Calculated properties

compound  symmetry  case  functional  remark  result
rhombohedral ordered Cd0.8Zn0.2Se(11-20) slab  R3m  film thickness 8.5 Å  LDA  doubtful: it includes the strain energy of another functional's geometry  surface energy σ 0.40 J/m^2
orthorhombic intermetallic Ni5CuAu3  Imm2  -  PBEsol+DMFT  -  maximum long-time d-shell magnetic moment in the paramagnetic phase 0.379 μ_B; largest instantaneous d-shell magnetic moment 1.021 μ_B; quasiparticle mass enhancement 2.526
ScZrZn2  Cmcm  (010) surface, 9.3 Å film  HSE06  -  work function 3.98 eV
monoclinic ClF2NaSn  P21/m  neutral vacancy on the Cl sublattice, supercell size: 30 atoms  HSE06  -  average nearest-neighbor outward relaxation at the defect site -0.004 Å; maximum host-atom displacement 0.779 Å
monoclinic HfSTe  P21/m  N-on-S substitution, 1 out of 8  HSE06+D3(BJ)  -  calculated energy separation between the highest filled and lowest empty states 0.000 eV
tetragonal ordered Zr0.6Ti0.4N  I4/mmm  neutral vacancy on the Zr sublattice (site 1 of 2), supercell size: 50 atoms  r2SCAN  -  mean density of states in a window of roughly ±0.4 eV centred on EF 0.347 states/eV per atom
SmBi2O4Br  P4/mmm  neutral Bi vacancy, 32-atom cell, from the pure elements  PET-OMat-S (machine-learned potential)  -  defect formation enthalpy ΔHf 6.61 eV
monoclinic C2Ca2CoN2  C2/c  Ni-on-Co substitution, 1 out of 4  PBEsol  doubtful: it relaxed to a cell whose proportions differ from the given one's by over 8%  substitution energy 0.49 eV
La2ZnCrO6  R-3  -  r²SCAN+rVV10  doubtful: it includes the strain energy of another functional's geometry  enthalpy of formation -2.96 eV per atom
monoclinic cobalt hafnium zirconium silicide Co6Hf2ZrSi6  C2/m  -  r2SCAN  -  cell length a 14.19 Å; b lattice parameter 5.240 Å; lattice parameter c 5.455 Å
gamma-GaSe  -  Mo-on-Ga substitution (site 2 of 2), 1 out of 14  rVV10  -  total spin magnetic moment of the cell 1 μ_B; largest on-site spin moment 0.706 μ_B
monoclinic intermetallic Ir3Cu4Al3(100) slab  P2/m  film thickness 22.5 Å  PBEsol  -  surface energy σ 2.05 J/m^2
tetragonal thallium copper sulfide TlCuS  P4/nmm  N-on-S substitution, 1 out of 8  SG4  doubtful: it includes the strain energy of another functional's geometry  substitution energy 3.12 eV
tetragonal intermetallic MgZr3  P4/mmm  neutral vacancy on the Zr sublattice (next to 12 Zr), 36-atom host supercell, Mg-rich regime  PET-MAD-S 1.6 (machine-learned potential)  -  defect formation enthalpy ΔHf 2.30 eV
MnSb2  Pa-3  (001) surface, 6.5 Å film  PBEsol  -  average distance from each atom to its closest neighbor 2.646 Å; film thickness t from the outermost nuclear positions 3.278 Å; closest atom–atom distance 2.646 Å
tetragonal tantalum molybdenum carbide Ta4MoC4  I4/m  -  HSE06  -  calculated Eg 0.00 eV
rhombohedral CaPS3  R-3  2D form, 3 layers thick  HSE06+D3  -  E_vac − E_CBM 3.57 eV
L12 Ni3Sn  -  -  MS-B86bl  -  mean density of states in a window of roughly ±0.4 eV centred on EF 0.759 states/eV per atom
monoclinic BeCdMg4S3Te3  Cm  -  PBEsol  -  threshold energy for strong absorption (10 per micrometer) 3.269 eV; optical reflectance for 589 nm light 22.38 %; refractive index at 589 nm 2.795; extinction coefficient κ (λ = 589 nm) 0.043; refractive index at 193 nm 1.845; extinction coefficient κ (λ = 193 nm) 2.151
orthorhombic intermetallic Hf3Co  Cmcm  -  r2SCAN  -  mean density of states in a window of roughly ±0.4 eV centred on EF 1.112 states/eV per atom
orthorhombic titanium vanadium oxide TiVO4  Pca21  -  PBEsol+DMFT  -  maximum long-time d-shell magnetic moment in the paramagnetic phase 0.942 μ_B; largest instantaneous d-shell magnetic moment 1.544 μ_B
cubic intermetallic HfFePtAl  F-43m  -  r²SCAN+rVV10  -  mean density of states in a window of roughly ±0.4 eV centred on EF 0.510 states/eV per atom; spin polarization around the Fermi energy 15.02 %; largest on-site spin moment 1.368 μ_B
monoclinic nickel boride NiB  C2/c  Al-on-B substitution, 1 out of 16  r2SCAN  -  substitution energy 1.61 eV
tetragonal potassium nickel chloride K2NiCl5  I4mm  -  SevenNet-l3i5+D3(BJ) (machine-learned potential)  -  single-crystal elastic constant C44 8.89 GPa; νH 0.335; longitudinal wave velocity of the polycrystalline aggregate 3.274 km/s; shear sound speed (polycrystalline) 1.631 km/s; Debye characteristic temperature from elastic data 182.1 K